Calculated properties

the first intermediate in the aqueous cleavage of the In-As bond of In(OH)2(H2O)-AsH2 (a cluster model of InAs) by water (helped by NH3), 3 further explicit waters, etchant at 1 mol/L, a path on which the metal first binds the new group; at this point: with the bond whole and a new group other than water on the metal
functional: ωB97M-V/SMD//B3LYP-D4
In-As Wiberg bond order (bond to the leaving group): 0.96
intrinsic atomic orbital charge on the central In: 1.31 e
intrinsic atomic orbital charge on the leaving As: -0.15 e
In-N Wiberg bond order (new bond): 0.36

second intermediate in the aqueous cleavage of the In-As bond of In(OH)2(H2O)-AsH2 (a cluster model of InAs) by acetic acid, 3 further explicit waters, etchant at 1 mol/L, a path on which the metal first binds the new group; at this point: with the bond whole and a new group other than water on the metal
functional: ωB97M-V/SMD//B3LYP-D4
In-As Wiberg bond order (bond to the leaving group): 0.52
intrinsic atomic orbital charge on the central In: 1.42 e
intrinsic atomic orbital charge on the leaving As: 0.30 e

first intermediate along the pathway for aqueous In–As cleavage by HF in InAs modeled as the In(OH)<sub>2</sub>(H<sub>2</sub>O)-AsH<sub>2</sub> cluster, 3 further explicit waters, etchant at 1 mol/L, a path on which the metal first binds the new group; at this point: with the bond whole and a new group other than water on the metal
functional: ωB97M-V/SMD//B3LYP-D4
In-As Wiberg bond order (bond to the leaving group): 0.95
intrinsic atomic orbital charge on the central In: 1.29 e
intrinsic atomic orbital charge on the leaving As: -0.16 e
In-F Wiberg bond order (new bond): 0.18

third intermediate in the aqueous cleavage of the In-As bond of In(OH)2(H2O)-AsH2 (a cluster model of InAs) by water (helped by NH3), 3 further explicit waters, etchant at 1 mol/L, a path on which the metal first binds the new group; at this point: with the bond whole and no new group other than water on the metal
functional: ωB97M-V/SMD//B3LYP-D4
In-As Wiberg bond order (bond to the leaving group): 0.30
intrinsic atomic orbital charge on the central In: 1.49 e
intrinsic atomic orbital charge on the leaving As: 0.22 e